Relaxed structures from a DFT study of In on As's site in InGaAs2 (P-4m2)

They can include metastable forms and reference structures, such as a clean host or a free molecule. Learned potentials proposed many of the starting structures, and made any amorphous part.

A periodic cell (As127Ga64In65), relaxed in r2SCAN:
256
Lattice="-16.6121 0 11.8449 16.6121 0 11.8449 0 16.6121 -11.8449" pbc="T T T"
As 0.005 14.541 -10.231
Ga 2.083 14.543 -8.875
As -2.077 16.567 -7.517
In 0.006 12.461 -5.926
As 0.005 6.23 -4.333
As -4.16 10.383 -4.333
As 0.005 10.383 -4.333
As 4.168 10.381 -4.334
As -8.324 14.546 -4.34
As -4.162 14.541 -4.334
As 0.007 14.541 -4.334
As 4.169 14.546 -4.34
As 8.306 14.528 -4.322
Ga -2.077 10.383 -2.975
Ga 2.084 10.378 -2.976
Ga -10.385 14.532 -2.959
Ga -2.077 14.543 -2.983
Ga 6.231 14.532 -2.959
Ga 10.379 14.535 -2.958
Ga -6.248 14.55 -2.987
Ga 2.094 14.55 -2.987
As -2.077 8.306 -1.616
As 2.07 8.306 -1.608
As 6.226 12.45 -1.597
As -6.259 12.475 -1.644
As -2.077 12.473 -1.634
As 2.104 12.475 -1.644
As -2.077 16.608 -1.6
In 0.024 4.104 -0.072
In -4.178 12.509 -0.072
In 0.024 12.509 -0.072
In 4.14 4.168 0.002
In -8.294 8.306 -0.005
In -4.143 8.306 -0.002
In -0.012 8.306 -0.002
In 4.139 8.306 -0.005
In 8.297 8.306 0.011
In -8.295 12.444 0.002
In 4.14 12.444 0.002
In -12.442 12.463 0.019
In 8.287 12.463 0.019
In 12.442 12.464 0.032
In -8.308 16.608 -0.001
In 4.153 16.608 -0.001
In 12.453 16.601 -0.007
As -4.154 6.161 1.51
As 0 6.161 1.51
As -4.154 10.451 1.51
As 0 10.451 1.51
As -4.153 2.064 1.581
As -0.001 2.064 1.581
As 4.149 2.084 1.593
As -8.266 6.244 1.613
As 4.111 6.243 1.613
As 8.281 6.233 1.612
As -12.436 10.38 1.612
As -8.266 10.369 1.613
As 4.111 10.369 1.613
As 8.281 10.38 1.612
As 12.449 10.379 1.616
As -12.454 14.544 1.605
As -8.303 14.529 1.593
As -4.153 14.548 1.581
As -0.001 14.548 1.581
As 4.149 14.529 1.593
As 8.3 14.544 1.605
As 12.453 14.541 1.614
Ga -2.077 1.999 2.948
Ga 2.068 2.078 2.95
Ga -2.077 6.061 2.877
Ga -6.157 6.224 2.95
Ga 2.003 6.224 2.95
Ga -6.157 10.388 2.95
Ga 2.003 10.388 2.95
Ga -2.077 10.552 2.877
Ga -6.223 14.535 2.95
Ga 2.068 14.535 2.95
Ga -2.077 14.613 2.948
Ga 6.222 2.077 2.959
Ga -10.347 6.234 2.965
Ga 6.192 6.234 2.965
Ga 10.363 6.231 2.97
Ga -14.518 10.381 2.97
Ga -10.347 10.378 2.965
Ga 6.192 10.378 2.965
Ga 10.363 10.381 2.97
Ga 14.535 10.374 2.97
Ga -10.376 14.535 2.959
Ga 6.222 14.535 2.96
Ga 10.375 14.543 2.97
Ga 14.535 14.508 2.968
In -2.077 8.306 4.056
As 2.079 0.01 4.324
As -2.077 4.048 4.293
As -6.217 4.153 4.318
As 2.063 4.153 4.318
As 6.214 4.155 4.322
As -10.282 8.306 4.336
As -5.971 8.306 4.345
As 1.816 8.306 4.345
As 6.127 8.306 4.336
As 10.34 8.306 4.333
As 14.535 12.442 4.33
As -14.526 12.462 4.325
As -10.368 12.458 4.322
As -6.217 12.459 4.318
As 2.063 12.459 4.318
As 6.214 12.458 4.322
As 10.372 12.462 4.325
As -2.077 12.565 4.293
As -6.234 16.602 4.324
As 2.079 16.602 4.324
In -8.313 0.013 5.917
In -4.157 0.005 5.92
In 0.002 0.005 5.92
In 4.159 0.013 5.917
In -4.136 4.134 5.905
In -0.018 4.134 5.905
In -12.446 4.151 5.918
In -8.292 4.156 5.92
In 4.137 4.156 5.92
In 8.292 4.151 5.918
In 12.451 4.151 5.919
In -16.593 8.306 5.917
In -12.392 8.306 5.915
In -8.148 8.306 5.905
In 3.994 8.306 5.905
In 8.237 8.306 5.915
In 12.438 8.306 5.917
In -12.446 12.461 5.918
In -8.292 12.456 5.92
In -4.136 12.478 5.905
In -0.018 12.478 5.905
In 4.137 12.456 5.92
In 8.292 12.461 5.918
In 12.451 12.461 5.919
In -8.313 16.599 5.917
In -4.157 16.608 5.92
In 0.002 16.608 5.92
In 4.159 16.599 5.917
In -3.965 8.306 6.197
In -0.19 8.306 6.197
As -12.443 2.067 7.505
As -8.306 2.084 7.523
As -4.153 2.076 7.528
As -0.001 2.076 7.528
As 4.151 2.084 7.523
As 8.289 2.067 7.505
As 12.45 2.071 7.511
As -12.444 6.231 7.511
As -8.284 6.235 7.517
As 4.13 6.235 7.517
As 8.29 6.231 7.511
As 12.452 6.23 7.512
As -8.284 10.377 7.517
As 4.13 10.377 7.517
As 8.29 10.381 7.511
As -4.153 14.536 7.528
As -0.001 14.536 7.528
As 4.151 14.528 7.523
As -4.148 6.146 7.606
As -0.006 6.146 7.606
As -4.148 10.467 7.606
As -0.006 10.467 7.606
Ga -10.382 2.08 8.886
Ga -6.233 2.077 8.887
Ga -2.077 2.07 8.892
Ga 2.078 2.077 8.887
Ga 6.227 2.08 8.886
Ga 10.364 2.062 8.857
Ga -14.528 6.234 8.869
Ga -10.374 6.237 8.878
Ga -6.249 6.211 8.926
Ga 2.094 6.211 8.926
Ga 6.22 6.237 8.878
Ga 10.373 6.234 8.869
Ga 14.535 6.229 8.87
Ga -10.374 10.375 8.878
Ga -6.249 10.401 8.926
Ga 2.094 10.401 8.926
Ga 6.22 10.375 8.878
Ga 10.373 10.378 8.869
Ga -2.077 14.543 8.892
Ga 2.078 14.535 8.887
Ga -2.077 6.178 8.967
Ga -2.077 10.434 8.967
As -10.383 0 10.245
As -6.236 0.002 10.24
As 2.081 0.002 10.24
As 6.229 0 10.245
As 10.376 -0.001 10.24
As -14.508 4.137 10.2
As 10.354 4.137 10.2
As 14.535 4.139 10.211
As -10.386 4.162 10.248
As 6.232 4.162 10.248
As -10.384 8.306 10.249
As 6.23 8.306 10.249
As 10.388 8.306 10.237
As 6.232 12.45 10.248
As -6.243 4.138 10.277
As -2.077 4.113 10.308
As 2.088 4.137 10.277
As -6.232 8.306 10.262
As -2.077 8.306 10.267
As 2.077 8.306 10.262
As -6.243 12.475 10.277
As -2.077 12.499 10.308
As 2.088 12.475 10.277
In -12.459 0.004 11.843
In -4.159 0.012 11.838
In 0.005 0.012 11.838
In 8.304 0.004 11.843
In 12.434 4.104 11.773
In 8.317 4.168 11.847
In 0.005 16.601 11.838
In -8.325 4.15 11.864
In -4.17 4.148 11.877
In 0.015 4.148 11.877
In 4.17 4.15 11.864
In -4.156 8.306 11.862
In 0.002 8.306 11.862
In 4.16 8.306 11.855
In 0.015 12.464 11.877
As -8.312 2.068 13.45
As 4.158 2.068 13.45
As 8.309 2.084 13.438
As -4.16 2.072 13.459
As 0.005 2.072 13.459
As -4.163 6.234 13.461
As 0.009 6.234 13.461
As 4.177 6.233 13.457
As 0.009 10.379 13.461
Ga -6.237 2.07 14.814
Ga -2.077 2.104 14.813
Ga 2.083 2.07 14.814
Ga 6.236 2.078 14.804
Ga 10.39 2.078 14.795
Ga -2.077 6.238 14.815
Ga 2.094 6.231 14.815
As -10.383 0 16.161
As -2.077 0.046 16.173
As 6.229 0 16.161
As 10.378 0.01 16.169
As -6.24 4.15 16.17
As -2.077 4.17 16.175
As 2.086 4.15 16.17
As 6.244 4.155 16.167
As -2.077 8.306 16.179
As 2.117 8.306 16.178
In 0.006 4.151 17.764
As 0.007 2.071 19.356
Ga -2.077 2.069 20.707
Ga 2.094 2.062 20.702
As -2.077 0.005 22.089
As 2.081 -0.002 22.085
